Computed values

Be2TeS (space group I-42d), V on Be's site by r2SCAN with HSE06 band edges (remark: further charges may be stable) => unpaired electron number in the q = +1 state 2, unpaired electron number in the q = 0 state 3, unpaired electron number in the q = -1 state 4
YAg2GaS4 (space group P1), interstitial H by HSE => trap level E<sub>t</sub> − E<sub>v</sub> (−/+) 1.36 eV, trap depth E<sub>c</sub> − E<sub>t</sub> (−/+) 0.40 eV
YNb<sub>x</sub>Ta<sub>1−x</sub>O<sub>4</sub> (x = 0.75) (space group C2/c, No. 15), random substitutional alloy by r²SCAN => volume 12 Å3/atom
cuspidine (Ca<sub>4</sub>Si<sub>2</sub>O<sub>7</sub>F<sub>2</sub>), F vacancy (V<sub>F</sub>), Wyckoff position 4e at (0.43, 0.51, 0.6) by r2SCAN with HSE06 band edges (remark: further charges may be stable) => luminescence band width at room temperature for capture of a hole by the defect with charge 0 0.72 eV
cubic SnBaO<sub>3</sub>, Sn self-interstitial (Sn<sub>i</sub>) by DD-RSH-CAM (remark: further charges may be stable) => trap level E<sub>t</sub> − E<sub>v</sub> (0/+) 3.70 eV, trap depth E<sub>c</sub> − E<sub>t</sub> (0/+) 0.00 eV
C<sub>20</sub>H<sub>10</sub>BF<sub>2</sub>N<sub>3</sub>S<sub>4</sub> (space group P-1, No. 2), F vacancy (V<sub>F</sub>), 2i site at (0.4, 0.78, 0.13) by DD-RSH-CAM (remark: further charges may be stable) => trap level E<sub>t</sub> − E<sub>v</sub> (0/+) 1.08 eV, trap depth E<sub>c</sub> − E<sub>t</sub> (0/+) 2.41 eV
NiC<sub>6</sub>N<sub>2</sub>H<sub>4</sub>Br<sub>2</sub> (space group Pmc2<sub>1</sub>, No. 26), (010) face, terminated by H (out of HBr) over C (out of 3 C), H, H, 2 C (out of 3 C), Br (out of HBr) and CN, from the bulk band edges by HSE => IP 5.2 eV
rhombohedral TiBaO<sub>3</sub> (space group R3m, No. 160), Ru atom occupying a Ti lattice site (Ru<sub>Ti</sub>) by r2SCAN with HSE06 band edges => ZPL for capture of a valence-band hole (initial charge state 0) 2.19 eV, Franck–Condon relaxation energy on hole trapping by the 0 charge state 0.84 eV, mean phonon energy of the q → q + 1 hole-capture transition with q = 0 70 meV, lower bound on the HR factor for hole capture at charge 0 11.9, classical activation barrier to radiationless hole capture at a centre of charge 0 0.54 eV, emission maximum assuming radiative hole capture by a center of charge 0 1.35 eV
diamond-cubic Ge (space group Fd-3m), Al on Ge's site next to Sn on Ge's site by HSE => spin magnetic moment in the -1 charge state 0 Bohr magnetons
Cr<sub>2</sub>MnAg<sub>2</sub>Se<sub>6</sub> (space group C2/m, No. 12), (13-1) face, terminated by AgSe<sub>3</sub> over MnCr<sub>2</sub> by r²SCAN => isotropic part of the surface stress tensor (positive for tension) 0.3 N/m
PtSi<sub>3</sub>As<sub>2</sub> (space group P1, No. 1), As vacancy (V<sub>As</sub>), Wyckoff site 1a, (x, y, z) = (0.94, 0.56, 0.59), atomic chemical potentials minimizing the defect formation energy by r2SCAN with HSE06 band edges (remark: further charges may be stable) => ΔH<sub>f</sub> (E<sub>F</sub> = E<sub>VBM</sub> + E<sub>g</sub>/2) 2.52 eV
Ca2CuF8 (space group C2/m), (20-1) surface, ending in F over F and Ca by r²SCAN (remark: The electron affinity lies outside the usual range, so it may be wrong) => μ<sub>loc</sub> (topmost Cu atoms) 0.60 Bohr magnetons
CuSrF<sub>4</sub> (space group I4/mcm, No. 140), (112) face, terminated by F over 2 F, F and Sr<sub>2</sub>Cu<sub>2</sub>, from the bulk band edges by HSE => IP 8.8 eV
GaSb, Sb-on-Ga antisite (Sb<sub>Ga</sub>) by r2SCAN+rVV10 with HSE06 band edges => trap level E<sub>t</sub> − E<sub>v</sub> (+/2+) 0.25 eV, trap depth E<sub>c</sub> − E<sub>t</sub> (+/2+) 0.62 eV, trap level E<sub>t</sub> − E<sub>v</sub> (0/+) 0.71 eV, trap depth E<sub>c</sub> − E<sub>t</sub> (0/+) 0.17 eV
Cr<sub>5</sub>AlSe<sub>8</sub> (space group F-43m, No. 216), (111) face, terminated by Cr over Al and, on the other side, terminated by Cr over 4 Se by r²SCAN => avg. surface energy γ<sub>s</sub> 0.74 J m⁻², tensile surface stress averaged over both faces and all in-plane directions 0.6 N/m
RuMg<sub>2</sub>LiH<sub>7</sub> (space group P6<sub>3</sub>/mmc, No. 194), Li vacancy (V<sub>Li</sub>), equilibrated with the crystal's decomposition phases by r2SCAN with HSE06 band edges => ΔH<sub>f</sub> (E<sub>F</sub> = E<sub>VBM</sub> + E<sub>g</sub>/2) 1.73 eV